DFT results

orthorhombic Ba$_2$Sr$_2$HfTiS$_8$ in Amm2
functional: DFT-HSE06
remark: doubtful: the cell and its end members may not have kept one structure
E$_{mix}$ (ref. BaSrTiS$_4$ and BaSrHfS$_4$, both I4mm): -0.115 meV/atom